Relaxed structures from a DFT study of As on Si's site at the perfect screw dislocation in Si (Fd-3m)

They can include metastable forms and reference structures, such as a clean host or a free molecule. Learned potentials proposed many of the starting structures, and made any amorphous part.

The defect in the dipole's cell (AsSi575, charge +1), relaxed in r2SCAN:
576
Lattice="20.3435 -18.8596 1.9249 19.8426 18.8596 -1.9245 0 0 15.3992" pbc="T T T"
Si 28.891 9.816 -0.956
Si 13.284 8.965 -0.688
Si 26.656 9.078 -0.732
Si 13.279 6.61 -0.625
Si 15.504 9.772 -0.551
Si 24.412 13.01 -0.573
Si 17.761 5.878 -0.46
Si 24.438 5.94 -0.531
Si 19.972 9.042 -0.492
Si 22.193 9.847 -0.534
Si 15.504 12.13 -0.518
Si 22.188 12.205 -0.483
Si 19.978 6.686 -0.45
Si 17.722 12.934 -0.443
Si 17.788 3.524 -0.321
Si 17.701 15.288 -0.312
Si 19.912 16.105 -0.29
Si 13.569 -0.453 0.049
Si 15.734 0.365 -0.028
Si 39.062 0.386 0.01
Si 19.851 18.456 -0.044
Si 5.596 0.441 0.081
Si 28.801 0.544 0.288
Si 24.642 -3.512 0.389
Si 13.504 -2.812 0.359
Si 5.486 2.785 0.358
Si 34.53 3.471 0.389
Si 26.864 -2.709 0.549
Si 32.311 2.649 0.51
Si 11.318 -3.702 0.644
Si 7.718 3.508 0.608
Si 11.307 -6.021 0.718
Si 7.711 5.883 0.704
Si 29.146 -6.672 0.839
Si 30.017 6.669 0.846
Si 30.02 9.03 0.921
Si 9.055 -6.685 1.044
Si 9.926 9.015 0.972
Si 9.925 6.651 1.051
Si 31.361 -5.905 1.186
Si 27.773 3.687 1.245
Si 27.76 6.011 1.173
Si 12.162 9.759 1.193
Si 25.546 9.852 1.241
Si 31.356 -3.53 1.281
Si 14.408 5.845 1.347
Si 25.545 12.216 1.302
Si 6.763 -2.664 1.379
Si 12.203 2.678 1.35
Si 16.63 6.647 1.44
Si 23.319 6.712 1.405
Si 16.625 9.003 1.391
Si 23.318 9.07 1.374
Si 18.845 9.808 1.433
Si 14.381 12.912 1.395
Si 4.544 -3.486 1.501
Si 33.586 -2.804 1.532
Si 25.558 2.874 1.525
Si 14.423 3.487 1.493
Si 21.101 5.909 1.483
Si 18.838 12.163 1.477
Si 21.056 12.969 1.466
Si 10.285 -0.549 1.603
Si 18.91 2.737 1.638
Si 21.119 3.553 1.615
Si 21.028 15.322 1.606
Si 33.473 -0.459 1.81
As 25.494 0.45 1.846
Si 23.28 -0.405 1.916
Si 2.198 0.416 1.907
Si 12.404 0.354 1.883
Si 18.985 0.388 1.905
Si 35.699 0.359 1.91
Si 16.779 -0.432 1.955
Si 6.676 -0.339 2.028
Si 19.158 -16.122 2.18
Si 21.369 -15.306 2.202
Si 21.273 -3.539 2.209
Si 16.83 -2.785 2.186
Si 21.348 -12.952 2.333
Si 19.088 -6.7 2.338
Si 21.309 -5.896 2.349
Si 14.618 -3.59 2.29
Si 23.495 -2.742 2.257
Si 35.657 2.703 2.265
Si 4.361 3.574 2.285
Si 16.883 -12.22 2.372
Si 23.566 -12.15 2.408
Si 16.876 -9.861 2.423
Si 23.565 -9.792 2.441
Si 19.098 -9.057 2.381
Si 14.631 -5.945 2.42
Si 14.659 -13.025 2.463
Si 25.791 -6.632 2.515
Si 10.154 -2.773 2.511
Si 12.414 -9.092 2.622
Si 25.785 -8.988 2.579
Si 12.416 -6.743 2.63
Si 28.047 -3.504 2.59
Si 31.16 3.484 2.556
Si 28.028 -5.872 2.704
Si 8.813 2.868 2.655
Si 31.153 5.849 2.696
Si 28.827 0.569 2.803
Si 8.71 0.562 2.932
Si 28.894 9.83 2.901
Si 7.935 -5.866 3.035
Si 11.058 5.849 3.044
Si 32.51 -6.75 3.109
Si 28.911 2.873 3.094
Si 26.663 9.078 3.145
Si 7.946 -3.497 3.155
Si 30.253 -2.777 3.228
Si 11.061 3.483 3.183
Si 13.283 6.635 3.232
Si 26.663 6.72 3.161
Si 13.278 8.997 3.168
Si 24.44 5.94 3.325
Si 15.504 9.781 3.3
Si 22.191 9.84 3.314
Si 15.498 12.137 3.332
Si 24.409 13 3.265
Si 34.714 -3.592 3.449
Si 17.755 5.87 3.388
Si 19.974 6.68 3.398
Si 19.969 9.036 3.356
Si 22.187 12.197 3.364
Si 17.716 12.941 3.409
Si 3.394 -2.718 3.483
Si 15.562 2.698 3.475
Si 17.777 3.514 3.526
Si 24.443 3.583 3.472
Si 17.693 15.297 3.542
Si 36.925 -2.786 3.553
Si 22.234 2.773 3.562
Si 19.905 16.108 3.565
Si 3.241 -0.378 3.822
Si 36.874 -0.433 3.784
Si 26.825 -0.34 3.766
Si 15.605 0.356 3.83
Si 22.288 0.426 3.845
Si 39.081 0.384 3.835
Si 19.831 18.458 3.83
Si 13.38 -0.459 3.931
Si 20.097 -0.406 3.855
Si 5.407 0.436 3.899
Si 32.499 0.357 3.858
Si 22.495 -16.094 4.101
Si 18.032 -15.345 4.139
Si 17.949 -3.571 4.126
Si 20.161 -2.756 4.107
Si 30.383 -0.558 4.143
Si 13.49 -2.803 4.208
Si 5.473 2.795 4.21
Si 18.007 -12.989 4.276
Si 24.688 -12.932 4.335
Si 20.228 -12.181 4.267
Si 20.22 -9.823 4.308
Si 15.754 -6.727 4.332
Si 22.437 -6.66 4.3
Si 17.973 -5.925 4.257
Si 24.636 -3.492 4.252
Si 34.521 3.487 4.251
Si 13.541 -12.242 4.434
Si 15.758 -9.084 4.364
Si 22.443 -9.02 4.351
Si 24.662 -5.856 4.395
Si 26.861 -2.688 4.371
Si 32.299 2.68 4.392
Si 26.91 -12.152 4.507
Si 13.539 -9.889 4.5
Si 26.911 -9.797 4.52
Si 11.258 -3.526 4.458
Si 7.658 3.684 4.495
Si 11.266 -5.901 4.554
Si 7.67 6.003 4.57
Si 29.15 -6.689 4.696
Si 30.022 6.655 4.688
Si 29.14 -9.047 4.767
Si 9.93 9.024 4.824
Si 30.02 9.018 4.765
Si 9.051 -6.666 4.902
Si 9.922 6.666 4.896
Si 31.402 -6.026 5.021
Si 27.806 5.891 5.037
Si 31.415 -3.707 5.097
Si 27.815 3.516 5.138
Si 12.159 9.775 5.07
Si 25.531 9.874 5.089
Si 6.773 -2.696 5.199
Si 12.213 2.649 5.228
Si 14.408 5.832 5.194
Si 16.626 9.001 5.239
Si 23.313 9.068 5.223
Si 25.531 12.228 5.155
Si 4.551 -3.503 5.338
Si 14.432 3.47 5.347
Si 21.095 5.91 5.332
Si 16.63 6.642 5.29
Si 23.313 6.71 5.258
Si 18.848 9.806 5.281
Si 18.843 12.164 5.322
Si 14.383 12.913 5.254
Si 21.063 12.972 5.313
Si 33.599 -2.813 5.379
Si 25.584 2.795 5.388
Si 8.691 0.532 5.452
Si 18.903 2.737 5.484
Si 21.113 3.556 5.467
Si 21.039 15.329 5.451
Si 33.664 -0.455 5.691
Si 6.572 -0.372 5.733
Si 18.969 0.386 5.731
Si 25.677 0.453 5.672
Si 16.779 -0.435 5.757
Si 23.46 -0.38 5.765
Si 2.196 0.414 5.806
Si 35.829 0.361 5.768
Si 12.301 0.324 5.877
Si 19.166 -16.125 6.025
Si 21.377 -15.315 6.047
Si 16.824 -2.785 6.026
Si 14.614 -3.595 6.134
Si 21.286 -3.533 6.065
Si 23.502 -2.721 6.12
Si 35.676 2.701 6.106
Si 4.358 3.573 6.14
Si 21.353 -12.959 6.18
Si 16.884 -12.213 6.225
Si 19.099 -9.052 6.233
Si 19.092 -6.696 6.192
Si 21.312 -5.89 6.202
Si 14.662 -13.015 6.324
Si 23.573 -12.156 6.258
Si 16.877 -9.856 6.275
Si 23.565 -9.8 6.29
Si 14.631 -5.949 6.26
Si 12.409 -9.089 6.444
Si 25.792 -9.019 6.422
Si 12.408 -6.732 6.431
Si 25.787 -6.657 6.36
Si 28.015 -3.509 6.42
Si 8.822 2.754 6.362
Si 31.126 3.484 6.436
Si 28.012 -5.876 6.548
Si 10.164 -2.883 6.504
Si 31.137 5.853 6.555
Si 30.363 -0.581 6.666
Si 28.892 9.816 6.744
Si 10.267 -0.577 6.781
Si 7.918 -5.862 6.894
Si 30.262 -2.888 6.937
Si 11.042 5.846 6.887
Si 32.505 -6.73 7.009
Si 7.916 -3.496 7.034
Si 11.029 3.478 7.006
Si 26.653 6.729 6.961
Si 13.284 8.965 7.012
Si 26.657 9.078 6.967
Si 28.92 2.759 7.082
Si 13.279 6.61 7.075
Si 15.503 9.772 7.149
Si 24.412 13.01 7.126
Si 17.762 5.877 7.24
Si 24.439 5.931 7.17
Si 19.973 9.041 7.208
Si 22.194 9.845 7.165
Si 15.504 12.13 7.182
Si 22.189 12.204 7.216
Si 34.71 -3.594 7.305
Si 3.414 -2.72 7.325
Si 15.579 2.706 7.333
Si 24.446 3.577 7.303
Si 19.98 6.685 7.251
Si 17.722 12.934 7.257
Si 36.919 -2.784 7.414
Si 22.236 2.769 7.404
Si 17.789 3.524 7.381
Si 17.701 15.288 7.388
Si 19.912 16.105 7.409
Si 32.397 0.324 7.563
Si 22.285 0.417 7.638
Si 13.57 -0.453 7.748
Si 3.371 -0.376 7.68
Si 20.08 -0.404 7.685
Si 26.671 -0.376 7.712
Si 36.872 -0.434 7.682
Si 15.736 0.365 7.671
Si 39.062 0.386 7.709
Si 19.85 18.456 7.656
Si 5.596 0.441 7.78
Si 22.489 -16.092 7.962
Si 18.043 -15.339 7.983
Si 17.941 -3.566 7.973
Si 20.152 -2.754 7.951
Si 28.787 0.534 7.988
Si 18.014 -12.986 8.123
Si 20.232 -12.18 8.113
Si 22.436 -6.666 8.149
Si 17.965 -5.922 8.106
Si 24.644 -3.509 8.1
Si 13.504 -2.811 8.059
Si 5.486 2.785 8.058
Si 34.528 3.471 8.088
Si 24.69 -12.931 8.195
Si 20.223 -9.825 8.156
Si 15.752 -9.082 8.215
Si 22.443 -9.022 8.199
Si 15.745 -6.725 8.183
Si 24.659 -5.867 8.243
Si 26.863 -2.7 8.243
Si 32.31 2.648 8.21
Si 13.527 -12.229 8.288
Si 13.524 -9.865 8.349
Si 11.319 -3.702 8.343
Si 7.718 3.508 8.308
Si 26.905 -12.131 8.405
Si 26.908 -9.78 8.398
Si 11.307 -6.021 8.418
Si 7.71 5.883 8.403
Si 29.147 -6.674 8.542
Si 30.016 6.673 8.546
Si 29.144 -9.038 8.619
Si 30.023 9.031 8.62
Si 9.055 -6.685 8.743
Si 9.925 9.017 8.673
Si 9.925 6.652 8.751
Si 31.361 -5.904 8.887
Si 27.751 3.69 8.946
Si 27.765 6.008 8.871
Si 12.161 9.759 8.893
Si 25.546 9.851 8.94
Si 31.356 -3.53 8.983
Si 12.203 2.678 9.05
Si 14.409 5.845 9.047
Si 25.545 12.216 9.001
Si 6.763 -2.664 9.078
Si 16.631 6.646 9.14
Si 23.321 6.711 9.105
Si 16.625 9.003 9.09
Si 23.318 9.068 9.073
Si 18.846 9.807 9.133
Si 14.381 12.912 9.095
Si 4.544 -3.486 9.201
Si 33.586 -2.804 9.232
Si 25.568 2.797 9.229
Si 14.424 3.487 9.193
Si 21.103 5.906 9.182
Si 18.838 12.163 9.176
Si 21.056 12.968 9.165
Si 10.286 -0.549 9.303
Si 18.913 2.736 9.338
Si 21.123 3.55 9.315
Si 21.029 15.322 9.305
Si 33.476 -0.46 9.509
Si 25.497 0.439 9.542
Si 23.336 -0.384 9.617
Si 2.197 0.416 9.607
Si 12.406 0.354 9.583
Si 18.987 0.386 9.604
Si 35.7 0.36 9.61
Si 16.781 -0.432 9.654
Si 6.676 -0.339 9.727
Si 19.158 -16.122 9.88
Si 21.369 -15.306 9.901
Si 21.276 -3.543 9.909
Si 16.831 -2.784 9.885
Si 21.348 -12.951 10.032
Si 19.087 -6.702 10.038
Si 21.305 -5.896 10.048
Si 14.619 -3.589 9.989
Si 23.486 -2.726 9.955
Si 35.657 2.703 9.964
Si 4.361 3.574 9.984
Si 16.883 -12.221 10.072
Si 23.566 -12.149 10.108
Si 16.875 -9.862 10.123
Si 23.565 -9.792 10.14
Si 19.097 -9.058 10.08
Si 14.632 -5.944 10.119
Si 14.659 -13.025 10.162
Si 25.79 -6.631 10.214
Si 10.155 -2.773 10.211
Si 12.415 -9.09 10.322
Si 25.785 -8.986 10.278
Si 12.417 -6.741 10.329
Si 28.043 -3.499 10.286
Si 31.157 3.483 10.254
Si 28.027 -5.867 10.404
Si 8.813 2.868 10.355
Si 31.154 5.848 10.394
Si 28.804 0.563 10.509
Si 8.71 0.561 10.631
Si 28.894 9.83 10.6
Si 7.935 -5.866 10.735
Si 11.059 5.849 10.744
Si 32.51 -6.75 10.81
Si 28.909 2.868 10.782
Si 26.663 9.077 10.845
Si 7.946 -3.497 10.854
Si 30.249 -2.773 10.927
Si 11.061 3.483 10.883
Si 13.283 6.635 10.931
Si 26.662 6.719 10.856
Si 13.278 8.997 10.868
Si 24.439 5.936 11.027
Si 15.504 9.781 11
Si 22.191 9.839 11.013
Si 15.498 12.137 11.031
Si 24.409 13 10.965
Si 34.714 -3.592 11.149
Si 24.451 3.582 11.148
Si 17.755 5.87 11.087
Si 19.974 6.679 11.096
Si 19.97 9.035 11.055
Si 22.187 12.197 11.064
Si 17.716 12.941 11.108
Si 3.395 -2.718 11.183
Si 15.562 2.698 11.174
Si 17.777 3.514 11.224
Si 17.694 15.297 11.242
Si 36.925 -2.785 11.253
Si 22.243 2.769 11.26
Si 19.905 16.108 11.264
Si 26.772 -0.344 11.413
Si 3.241 -0.378 11.521
Si 36.874 -0.432 11.484
Si 15.607 0.356 11.529
Si 22.287 0.419 11.526
Si 39.081 0.385 11.535
Si 19.831 18.458 11.53
Si 13.381 -0.46 11.631
Si 20.099 -0.404 11.558
Si 5.407 0.436 11.599
Si 32.501 0.356 11.556
Si 22.495 -16.094 11.8
Si 18.032 -15.345 11.838
Si 17.949 -3.571 11.825
Si 20.16 -2.755 11.803
Si 30.382 -0.55 11.831
Si 24.636 -3.492 11.94
Si 13.49 -2.804 11.908
Si 5.473 2.795 11.91
Si 18.007 -12.989 11.976
Si 24.688 -12.932 12.035
Si 20.228 -12.181 11.967
Si 20.22 -9.824 12.008
Si 22.443 -9.02 12.05
Si 15.754 -6.727 12.032
Si 22.437 -6.661 11.998
Si 17.972 -5.925 11.956
Si 34.522 3.488 11.95
Si 13.541 -12.242 12.133
Si 15.758 -9.084 12.064
Si 24.659 -5.854 12.094
Si 26.854 -2.668 12.06
Si 32.301 2.68 12.087
Si 26.91 -12.151 12.207
Si 13.539 -9.889 12.2
Si 26.911 -9.796 12.219
Si 11.258 -3.526 12.158
Si 7.658 3.684 12.194
Si 11.266 -5.901 12.254
Si 7.67 6.003 12.269
Si 29.147 -6.683 12.396
Si 30.022 6.654 12.385
Si 29.139 -9.043 12.468
Si 9.93 9.025 12.523
Si 30.02 9.017 12.463
Si 9.051 -6.666 12.602
Si 9.922 6.666 12.596
Si 31.4 -6.023 12.72
Si 27.806 5.89 12.732
Si 31.414 -3.705 12.793
Si 27.814 3.515 12.825
Si 12.159 9.776 12.77
Si 25.531 9.874 12.788
Si 6.773 -2.696 12.899
Si 12.213 2.648 12.927
Si 14.408 5.832 12.894
Si 16.626 9.001 12.938
Si 23.312 9.07 12.925
Si 25.531 12.228 12.855
Si 4.551 -3.503 13.038
Si 14.432 3.47 13.046
Si 21.094 5.911 13.031
Si 16.63 6.642 12.989
Si 23.311 6.713 12.953
Si 18.848 9.807 12.98
Si 18.843 12.164 13.022
Si 14.383 12.913 12.954
Si 21.063 12.972 13.012
Si 33.598 -2.813 13.079
Si 25.583 2.793 13.071
Si 8.691 0.531 13.152
Si 18.903 2.738 13.183
Si 21.111 3.556 13.157
Si 21.039 15.329 13.15
Si 25.675 0.449 13.35
Si 33.664 -0.455 13.39
Si 6.572 -0.372 13.432
Si 18.969 0.386 13.429
Si 16.779 -0.435 13.459
Si 23.459 -0.381 13.452
Si 2.196 0.414 13.506
Si 35.829 0.361 13.469
Si 12.301 0.323 13.576
Si 19.166 -16.125 13.724
Si 21.378 -15.315 13.747
Si 16.824 -2.785 13.725
Si 14.614 -3.595 13.834
Si 21.285 -3.534 13.761
Si 23.501 -2.722 13.809
Si 35.677 2.701 13.805
Si 4.358 3.573 13.84
Si 21.354 -12.959 13.88
Si 16.884 -12.212 13.925
Si 19.099 -9.052 13.933
Si 19.091 -6.696 13.891
Si 21.311 -5.89 13.9
Si 14.662 -13.015 14.023
Si 23.573 -12.156 13.957
Si 16.877 -9.855 13.975
Si 23.565 -9.8 13.989
Si 14.631 -5.949 13.96
Si 12.408 -9.089 14.143
Si 25.792 -9.018 14.121
Si 12.408 -6.732 14.131
Si 25.786 -6.656 14.056
Si 28.011 -3.497 14.104
Si 8.822 2.754 14.061
Si 31.132 3.485 14.131
Si 28.008 -5.867 14.248
Si 10.164 -2.883 14.204
Si 31.137 5.854 14.252
Si 30.363 -0.584 14.351
Si 10.267 -0.578 14.481
Si 7.918 -5.862 14.594
Si 30.26 -2.888 14.635
Si 11.042 5.845 14.586
Si 32.504 -6.729 14.707
Si 7.916 -3.496 14.733
Si 11.029 3.478 14.705
Si 26.654 6.729 14.657
Si 28.923 2.763 14.769
Si 34.71 -3.593 15.004
Si 3.414 -2.72 15.025
Si 15.578 2.706 15.033
Si 24.435 3.58 14.974
Si 36.92 -2.784 15.113
Si 22.227 2.774 15.101
Si 32.394 0.324 15.262
Si 22.283 0.421 15.317
Si 3.371 -0.376 15.379
Si 20.076 -0.407 15.387
Si 26.699 -0.39 15.377
Si 36.872 -0.434 15.383
Si 20.152 -2.756 15.647
Si 22.489 -16.092 15.661
Si 18.043 -15.339 15.683
Si 17.939 -3.566 15.672
Si 18.014 -12.985 15.823
Si 20.232 -12.18 15.812
Si 22.436 -6.665 15.847
Si 17.965 -5.922 15.805
Si 24.69 -12.931 15.895
Si 20.223 -9.824 15.855
Si 15.752 -9.082 15.915
Si 22.444 -9.022 15.898
Si 15.745 -6.725 15.883
Si 24.661 -5.87 15.942
Si 13.527 -12.229 15.987
Si 13.524 -9.865 16.048
Si 26.905 -12.131 16.105
Si 26.909 -9.78 16.096
Si 29.144 -9.037 16.318
